Simulation summary

Calculations on W substituting for Nb (next to 3 C and 3 N) in TaNb2CN2 (space group P-6m2) (1 in 16) with HSE03 yield a density of states within about 0.4 eV of the Fermi energy of 0.272 states/eV per atom.
With r2SCAN+rVV10, we obtain for substitutional Al on the Co site (next to 9 Co and 3 Ni) in Co3Ni2Cu2 (space group R3m, No. 160) (16.7% Al substitution) a density of states within about 0.4 eV of the Fermi energy of 0.776 states/eV per atom, a spin polarization near EF of -60.71 %, a net μ_spin per cell of 11.34 μ_B and a largest local spin magnetic moment μ_spin of 1.982 μ_B.